At the r2SCAN on r2SCAN+rVV10 geometries level, a surface Rh atom (bonded to 9 Rh, and to N of the adsorbate; 0.2 Å above the adsorbate-free surface's top heavy atom) beside intact adsorbed N2 on bare Rh(111) (coverage 1.01 per nm²) shows a ground-state Bader charge of Rh of 0.14 e and a Bader atomic charge q(Rh) in the core-hole final state, hole charge counted of 0.01 e.
At the r2SCAN+rVV10 level, one Rh atom on free-standing monolayer 1H-MoS2 with Nb in place of one Mo (where it lands) shows a Bader charge of Rh of 0.42 e, an atomic moment of rhodium by Hirshfeld analysis of 1.33 Bohr magnetons, a N↑ − N↓ of 2 Bohr magnetons, a d<sub>min</sub>(Rh–S) of 2.31 Å and a d<sub>min</sub>(Rh–Nb) of 2.83 Å.
At the r²SCAN level, a single interstitial Rh atom in a-Cu<sub>50</sub>Ta<sub>50</sub> (relaxation started from the biggest holes in the network, averaged over sites) (remark: a learned potential made the glass) shows a QTAIM charge of Rh at the equilibrium position of -0.97 e, a Bader volume of Rh at rest of 17.5 Å^3, a magnetic moment on Rh at its relaxed site of 0.0 Bohr magnetons and a nearest-neighbor distance of Rh in the relaxed structure of 2.44 Å.
At the r²SCAN level, a single interstitial Rh atom in a-HfSiO<sub>4</sub> (q = 0, mean over supercells) (remark: a learned potential made the glass) shows a Bader charge on the rhodium (Rh) atom before migration of 0.19 e, a total magnetic moment in the initial state of migration of 1 Bohr magnetons, a d<sub>min</sub>(Rh–X), X = any atom, migration initial state of 2.14 Å and an E<sub>strain</sub>(IS) of the amorphous host, migration of 1.15 eV.
According to r2SCAN+rVV10, one Rh atom on free-standing monolayer 1H-MoTe2 with one Mo vacancy (where it lands) has a Bader charge of Rh of -0.23 e, an atomic moment of rhodium by Hirshfeld analysis of 0.00 Bohr magnetons, a N↑ − N↓ of 1 Bohr magnetons and a d<sub>min</sub>(Rh–Te) of 2.45 Å.
At the r²SCAN level, a single interstitial Rh atom in a-HfO<sub>2</sub> (in the +2 charge state, mean over the most stable site of each cell) (remark: a learned potential made the glass) shows a Bader charge of Rh of 0.92 e and a N↑ − N↓ of 1 Bohr magnetons.
According to r2SCAN+rVV10, one Rh atom on free-standing pristine graphene, at 4% biaxial tension (at its landing site) has a Bader charge of Rh of 0.37 e, an atomic moment of rhodium by Hirshfeld analysis of 0.86 Bohr magnetons, a N↑ − N↓ of 1 Bohr magnetons and a d<sub>min</sub>(Rh–C) of 2.27 Å.